Calculated properties

According to an optimally tuned hybrid (PBE-based, with a spin-orbit correction), NaInS2 [R-3m] has a calculated smallest vertical gap minus fundamental gap at the optimally tuned hybrid level of 0.23 eV. At the an optimally tuned hybrid (PBE-based, with a spin-orbit correction) level, LaTiTaO6 [No. 5] shows a calculated smallest vertical gap minus fundamental gap at the optimally tuned hybrid level of 0.14 eV.